Simulation summary

Task: estimate the PET-MAD, anharmonic (SCPH), static frequency at 300 K, on a structure that the potential relaxed and DFT didn't result for Ca$_3$BN$_3$ in P4/mmm (temperature: 300).
Answer: static SCPH frequency of the lowest zone-center optical mode at room temperature using an MLIP 115 cm⁻¹